First-principles data

[PBEsol on HSE06 geometries] β-Si3N4, Al_Si-V_N complex, charge +1, spin 1/2, on the N site with 3 Si at a mean 1.73 Å, about Cs symmetry, nucleus: N with 3 Si at 1.69 to 1.76 Å, 1.69 Å from the atom with the most spin, mean of 2 alike, the higher in isotropic coupling's size of 2 such (remark: this charge is never the stable one): a_iso(¹⁴N) = 4.91 MHz, ¹⁴N anisotropic hyperfine constant b (A∥ = a + 2b) = 1.61 MHz, ¹⁴N nuclear quadrupole coupling constant = -2.08 MHz, spin density integrated over the atom's Voronoi cell = 0.031 electrons